## Cd4 Mg2 S2 Se1 Te3 (C2)
PET-OMat-S (machine-learned potential) results
remark: doubtful: the cell and its end members may not have kept one structure
ΔH_mix relative to MgCd2SSe2 (Immm) and MgCd2STe2 (Immm): 3.504 meV/atom

## Cd2 Mg1 S1 Se1 Te1 (C2/c)
SCAN results
remark: doubtful: it includes the strain energy of another functional's geometry
ΔH_mix relative to MgCd2SSe2 (Immm) and MgCd2STe2 (Immm): 7.903 meV/atom